Simulation summary

[HSE] K₂Na₂HgAs₂ (R3̄m), (112̄0) facet, 5.3 Å slab: ionization potential (IP) = 3.26 eV
[HSEsol] Mg₃SSe₂ (Immm), (100) facet, 9.5 Å slab: ionization potential (IP) = 5.47 eV
[HSE12s] CsYbS₂ (R3̄m), (112̄0) facet, 7.9 Å slab (remark: 4f levels left out): ionization potential (IP) = 4.83 eV
[optPBE-vdW] BeCdSn₂As₄ (I4̄), (100) facet, 14.5 Å slab: ionization potential (IP) = 4.90 eV
[r²SCAN] AgZn₂GaS₄, (100)-oriented film, film thickness ca. 11 Å, Miller indices {110} in the underlying tetragonal lattice, Se substitution at the outermost S positions: ionization potential (IP) = 5.99 eV
[GGA-PBEsol] chalcopyrite lithium aluminum telluride, (110) facet, 20.2 Å slab: ionization potential (IP) = 5.70 eV
[r2SCAN+D3(BJ)] Ga₄Se₃S (C2/m), 2D sheet, 2-layer slab: ionization potential (IP) = 5.85 eV
[DFT-LDA] Te₂O₃F₂ (P1̄), 2D sheet, 2-layer slab: ionization potential (IP) = 7.53 eV